{"compound": "the reaction CH3I* → CH3* + I* on Mo(110)", "method": "optB88-vdW//rev-vdW-DF2", "remark": "the same calculation in rev-vdW-DF2 missed its lab check", "activation energy (Ea) relative to the adsorbed reactant state [eV]": 0.26, "transition-state level on the energy profile, with the gas-phase reactant as zero [eV]": -1.02}